Th₄ZrAgIn₂ [I4/mcm, no. 140], (1 1 0) slab
functional: r2SCAN
work function Φ: 3.43 eV

YIrO4 [P21/c]
functional: HSE06
calculated E_gap: 1.17 eV

Rb₃Bi₂(PO₄)₃ [Ia3̄d, no. 230]
functional: r2SCAN
calculated density: 5.36 g cm⁻³
signed distance to the hull of all other phases (positive above): 109 meV per atom
cohesive energy (E_coh): 4.68 eV per atom

Ca(HSO₄)₂ [P1̄, no. 2]
functional: r²SCAN+rVV10
bulk modulus B0: 22 GPa

Cu₃Zn₂Al₃ [R3̄m, no. 166], (101̄4) slab
functional: r2SCAN
specific surface energy: 1.11 J/m²

Ba₂Sr₃NiCu₄ [Cmcm, no. 63]
functional: r2SCAN
E_form: 0.01 eV per atom

TiGe2O6 [Pbcn], interstitial F
functional: r²SCAN, against HSE06's band edges
depth of the donor charge transition level from the CBM: 1.93 eV
acceptor level above the VBM: 2.24 eV
depth of the defect's deepest level from the nearer band edge: 1.93 eV

NaTa₃N₄ [P3̄m1, no. 164]
functional: r2SCAN
calculated density: 11.55 g cm⁻³
cohesive energy (E_coh): 6.57 eV per atom
Fermi-level density of states: 0.039 per eV per atom

NaBiS2 [I41/amd], (105) surface
functional: r2SCAN
specific surface energy: 0.33 J/m²

KPt₂Te₃ [R3̄m, no. 166]
functional: r²SCAN+rVV10
magnetization M: 0.00 μB per atom

ThHfO4 [C2/c]
functional: HSE06
calculated E_gap: 6.45 eV

LaZn₃N₃ [P6₃/mmc, no. 194]
functional: r2SCAN
calculated density: 6.72 g cm⁻³
signed distance to the hull of all other phases (positive above): 14 meV per atom
cohesive energy (E_coh): 3.72 eV per atom

Ti₂SiC MAX phase, (101̄2) slab
functional: r2SCAN
specific surface energy: 2.41 J/m²

YHfAu6 [P4mm], (001) surface
functional: r2SCAN
specific surface energy: 1.04 J/m²

Zr₄Mn₃Fe₃CoRu [P3m1, no. 156], (0001) slab
functional: r2SCAN
specific surface energy: 2.25 J/m²

Cu₂Hg₂CdBe₃Al₂Te₁₀ [C2, no. 5], (0 5 1) slab
functional: r²SCAN+rVV10
specific surface energy: 0.49 J/m²

SrCdGeS4 [Ama2]
functional: HSE06
calculated E_gap: 3.35 eV
experiment: band gap 2.6 eV (orthorhombic)

chalcopyrite BeCN₂
functional: r2SCAN
calculated density: 3.34 g cm⁻³
signed distance to the hull of all other phases (positive above): 130 meV per atom
cohesive energy (E_coh): 5.71 eV per atom

tetragonal Fe₂B, (1 0 1) slab, slab: large
functional: RPBE
RPBE-calculated oxygen adsorption energy ΔE_O*: -0.80 eV

ScH₂I [P2₁/c, no. 14]
functional: an optimally tuned hybrid (PBE-based)
tuned short-range exact-exchange admixture: 41.6 %
spread of the WF selected for tuning: 2.48 Å²

Al2Se3 [Imm2]
functional: HSE06 with spin-orbit coupling where it matters, at 300 K
HSE06 hole DOS mass: 1.56 m₀

Ba8Ti6O19(O2) [P4/nmm]
functional: r²SCAN+U+rVV10
E_form: -3.30 eV per atom

TaMnGa₄Al₂ [P4̄m2, no. 115]
functional: r2SCAN
cell volume per atom: 15.2 Å³/atom

Pr₁₂Ni₆Tl [Im3̄, no. 204], (1 0 0) slab
functional: the study of adsorption in BEEF-vdW (on RPBE's structures)
σ_BEEF-vdW(ΔE_ads(H)): 0.13 eV
BEEF-vdW ensemble spread in ΔE_ads(CO): 0.22 eV
BEEF-vdW error estimate for the adsorption energy of H relative to that of CO: 0.28 eV